Calculated properties

With HSE06, we obtain for orthorhombic ordered PbSe0.25Te0.75 (space group Cmmm) a cell volume per atom of 33.3 Å3/atom.
Calculations on monoclinic CsRb5Au4I2 (space group C2) with MACE-MPA-0 (machine-learned potential) yield a bulk modulus B0 of 11 GPa.